First-principles data

HSE gives ZnBe2Se3 (Cc, monoclinic) a calculated lowest direct bandgap of 3.82 eV, a volumetric mass density of 4.69 g/cm^3 and a formation energy with respect to competing phases of 18 meV atom⁻¹.
r²SCAN+rVV10 gives keatite (silicon(IV) oxide) (P43212, tetragonal) an E_form of -3.04 eV atom⁻¹. In experiments on SiO2 (phase not stated), the formation enthalpy is -910.9 kJ/mol (298 K).
GGA-PBEsol predicts that the (10-10) facet of C40 tantalum digermanide has a surface energy γ of 1.82 J/m^2.
r²SCAN, with independent particles gives MgAuIn (P-62m) a thin-film extinction coefficient (k) at λ = 193 nm of 1.54 and an index of refraction of the film at 193 nm of 0.72.
r²SCAN gives HfPd5Ge (P4/mmm, tetragonal) a rigidity modulus of 68 GPa and a modulus of elasticity of 180 GPa.
r²SCAN predicts that the (122) facet of Cu5Au4Al (P-1, triclinic) has a work function Φ of 4.94 eV.
r²SCAN, quasi-harmonic to first order gives SrV2O5 (Pmmn, orthorhombic) a r2SCAN-calculated average linear thermal expansivity at room temperature of 9.6 ppm/K, an average linear thermal expansion coefficient from 300 to 1000 K calculated with r2SCAN of 10.9 ppm/K, a r2SCAN-calculated mean Grüneisen constant at room temperature of 0.70 and a (∂P/∂T)_V at room temperature (r2SCAN) of 1.62 MPa/K.
r²SCAN gives VBO4 (I-4, tetragonal) a bulk elastic modulus of 20 GPa.